Compound, Method, Remark, log10 of the compensating charge density in e/cm³
10^19.8 cm⁻³ Ga-doped Ge–15 at.% Si grown at a temperature of 575 °C, "HSE (25% exact exchange in Si, 33% in Ge) defect energies with mass action", an upper limit, 12
Si:In ([In] = 10^16 cm⁻³) grown at 1200 °C, r2SCAN, an upper limit, 12